First-principles data

Q: What does r2SCAN give for B2 LuMg?
A: The calculated bandgap energy is 0.00 eV.

Task: estimate the HSE06 result for RuI2Cl2 (Cmmm).
Answer: calculated bandgap energy 0.00 eV

Q: What does HSE06 give for CuZnS2 (P-4m2)?
A: The calculated bandgap energy is 0.00 eV.

Q: What does r2SCAN+rVV10 give for Cs2AuVS4 (Fddd)?
A: The calculated bandgap energy is 1.23 eV.

Task: estimate the HSE06 result for C12H19NO6 (P2_1).
Answer: calculated bandgap energy 5.09 eV

Task: estimate the r2SCAN result for Pr2Ni12As7 (P-6) (remark: 4f levels left out).
Answer: calculated bandgap energy 0.00 eV

Q: What does r2SCAN give for YCo2GaC (Cmcm)?
A: The calculated bandgap energy is 0.00 eV.

Q: What does r2SCAN+rVV10 give for C13H9BrO (P-1)?
A: The calculated bandgap energy is 3.09 eV.

Task: estimate the HSE06 result for C10H5BrCl2N2 (P21).
Answer: calculated bandgap energy 4.43 eV

Task: estimate the HSE06 result for CaScInCl6 (P-31c).
Answer: calculated bandgap energy 3.55 eV

Task: estimate the HSE06 result for UIrS4 (P2/m).
Answer: calculated bandgap energy 1.90 eV

Task: estimate the HSE06 result for Ce2Te5 (Cmcm).
Answer: calculated bandgap energy 0.00 eV

Q: What does HSE06 give for strontium hydroxide bromide (C2/m)?
A: The calculated bandgap energy is 5.75 eV.

Task: estimate the r2SCAN result for V2Ga (Cmcm).
Answer: calculated bandgap energy 0.00 eV

Task: estimate the HSE06 result for Ba2Cd2P3 (C2/m).
Answer: calculated bandgap energy 0.88 eV

Q: What does HSE06 give for Na3DyTm2Te6 (C2/m) (remark: 4f levels left out)?
A: The calculated bandgap energy is 1.81 eV.